Calculated properties

NiO, 2D sheet, uniaxial strain of +1.2% in the sheet plane, transverse to the shortest primitive vector / PET-OMat-S (machine-learned potential) / strain energy 1.024 meV atom⁻¹ / uniaxial stress (tension positive) 0.612 N/m
Ta2NbSi6 [C222], +1.6% biaxial strain in the (100) plane, other dimensions held / PET-OMat-S (machine-learned potential) / strain energy 10.42 meV atom⁻¹ / average in-plane stress (tensile positive) 6.803 GPa
YH3 [Fm-3m], +2.4% biaxial strain in the (001) plane, other dimensions held / r²SCAN / strain energy 5.797 meV atom⁻¹ / average in-plane stress (tensile positive) 4.338 GPa
D022 VAl$_3$, under biaxial strain of +3.6% in the (001) plane / PET-MAD-S 1.6 (machine-learned potential) / strain energy 36.86 meV atom⁻¹ / average in-plane stress (tensile positive) 10.62 GPa
Ga$_2$Al$_2$PAs$_3$ [P-4m2], (001) in-plane biaxial strain of +1%, no out-of-plane cell relaxation / GFN1-xTB (tight binding) / strain energy 1.925 meV atom⁻¹ / average in-plane stress (tensile positive) 1.246 GPa
C, 2D sheet, uniaxial strain of -2% in the sheet plane, transverse to the shortest primitive vector / PBEsol (remark: doubtful: the k-mesh, or the interpolation on it, may be too coarse) / strain energy 10.72 meV atom⁻¹ / uniaxial stress (tension positive) -6.884 N/m
Cu$_{10}$Hg$_2$Sb$_4$S$_{13}$ [I-42m], under biaxial strain of -1% in the (001) plane / SevenNet-l3i5+D3(BJ) (machine-learned potential) / strain energy 0.696 meV atom⁻¹ / average in-plane stress (tensile positive) -0.584 GPa
CdS [P6$_3$mc], +1.5% strain along the [0001] axis, no transverse cell relaxation / MACE-MPA-0 (machine-learned potential) / strain energy 1.552 meV atom⁻¹ / uniaxial stress σ (positive in tension) 1.250 GPa
CdCu$_2$O$_3$ [P3m1], (0001) in-plane biaxial strain of +1.6%, no out-of-plane cell relaxation / SevenNet-l3i5 (machine-learned potential) / strain energy 5.365 meV atom⁻¹ / average in-plane stress (tensile positive) 3.917 GPa
HfTi3O8 [Cm], -2.4% biaxial strain in the (001) plane / PBEsol (remark: doubtful) / strain energy 16.50 meV atom⁻¹
CuFePt$_2$F$_{12}$ [P-1], -2.25% uniaxial strain parallel to [100] / MACE-MPA-0 (machine-learned potential) / strain energy 0.820 meV atom⁻¹ / uniaxial stress σ (positive in tension) -0.827 GPa
orthorhombic PdSn, under biaxial strain of +0.5% in the (010) plane / MACE-MPA-0 (machine-learned potential) / strain energy 0.140 meV atom⁻¹ / average in-plane stress (tensile positive) 0.224 GPa